DFT results

r2SCAN+rVV10 gives a free-standing (001) film of 6 cation layers cut from tetragonal (P42/nmc) HfO2 (indexed on a 3.6 × 3.6 × 5.2 Å cell, with 4 H2O taken up on each face per 25 Å² cell) (remark: not checked against measurements; it may have no barrier to the lower form; only metastable) a ⟨q_Bader⟩ of surface H2O not bound to cations of 0.00 e, a mean metal–ligand bond length of surface H2O species attached to 2 metal centres of 2.43 Å and an avg. H2O Bader charge (at the surface, bound to 2 cations) of -0.02 e.